First-principles data

YScInN3 (P3m1) by PET-OMAD-S (machine-learned potential) → bulk elastic modulus 177 GPa
Zr$_{2}$N$_{2}$O (I4/mmm) by DFT (r2SCAN) → bulk elastic modulus 157 GPa
CdHg2ZnTe2S2 (Amm2) by MACE-MPA-0 (machine-learned potential) → bulk elastic modulus 40 GPa
MgCd$_{5}$Ir$_{4}$Ag$_{2}$ (I4/mmm) by DFT-PBEsol → bulk elastic modulus 144 GPa